r²SCAN+rVV10 predicts that Li<sub>2</sub>CuBN<sub>2</sub> (C2/m) has a density of 3.39 g/cc, an E<sub>compound</sub> − E<sub>competing</sub> phases of 179 meV atom⁻¹ and a cohesion energy of 4.51 eV per atom. DFT (PBE) predicts that Rh<sub>3</sub>Sn (Pmmn) has a density of 11.44 g/cc, a cohesion energy of 5.31 eV per atom and a density of states at the Fermi energy of 1.12 per eV per atom.